First-principles data

- Sc2Te3 (space group R-3), (11-20) face, film 7.0 angstroms in thickness: HSEsol calculated band gap 1.72 eV
- SnGePt2O8 (space group Immm): HISS hole mass (harmonic mean over directions) 1.397 m_e